compound & space group & system & method & remark & result \\
\hline
rhombohedral YOF & R-3m & electrons & PBEsol on HSE06 bands & Along at least one direction, the mobility isn't converged; The power factor isn't converged with the carriers' mesh of wavevectors & effective density of states at 300 K 30 ×10¹⁹ per cm³; modelled Seebeck coefficient at 1e18 per cm3 at 300 K -620 μV/K; modelled highest power factor at 300 K 7.3 μW/(cm K²); electronic permittivity 3.10; static permittivity 13.3; highest phonon energy 75 meV \\
delafossite CuScO2 & R-3m & electrons & PBEsol on HSE06 bands & The mobility isn't shown to be converged with the carriers' mesh of wavevectors; The power factor isn't converged with the carriers' mesh of wavevectors & effective density of states at 300 K 6.1 ×10¹⁹ per cm³; modelled Seebeck coefficient at 1e18 per cm3 at 300 K -510 μV/K; modelled highest power factor at 300 K 20 μW/(cm K²); electronic permittivity 5.00; static permittivity 13.1; highest phonon energy 90 meV \\
Zr3GeO8 & No. 121 & conduction electrons & PBEsol on HSE06 bands + spin-orbit coupling & Along at least one direction, the mobility isn't converged; The power factor isn't converged with the carriers' mesh of wavevectors & effective density of states at 300 K 10 ×10¹⁹ per cm³; modelled Seebeck coefficient at 1e18 per cm3 at 300 K -570 μV/K; electronic permittivity 4.50; static permittivity 23.9; highest phonon energy 99 meV \\
γ-GaSe & R3m & electrons & PBEsol on HSE06 bands & The mobility isn't shown to be converged with the carriers' mesh of wavevectors; Its two meshes differ by a factor of 1.5 or more, so the mobility and what follows from it may be far off & effective density of states at 300 K 0.41 ×10¹⁹ per cm³; modelled Seebeck coefficient at 1e18 per cm3 at 300 K -320 μV/K; modelled highest power factor at 300 K 15 μW/(cm K²); electronic permittivity 6.70; static permittivity 8.8; highest phonon energy 38 meV \\
3R-WS2 & R3m & electrons & PBEsol on HSE06 bands + spin-orbit coupling & The mobility isn't shown to be converged with the carriers' mesh of wavevectors; Its two meshes differ by a factor of 1.5 or more, so the mobility and what follows from it may be far off; The power factor isn't converged with the carriers' mesh of wavevectors & effective density of states at 300 K 3.2 ×10¹⁹ per cm³; modelled Seebeck coefficient at 1e18 per cm3 at 300 K -430 μV/K; modelled highest power factor at 300 K 120 μW/(cm K²); electronic permittivity 10.0; static permittivity 10.1 \\